Computed values

| compound | symmetry | method | result |
|---|---|---|---|
| Na5NiO5C | Pmm2, orthorhombic | r²SCAN+U | cell volume per atom 14.8 Å³ per atom |
| PdK2H2F8 | P21/c, monoclinic | r2SCAN | 2p orbital population per F atom (occupied states) 5.6; centroid of the occupied F 2p PDOS (E_VBM = 0) -2.74 eV |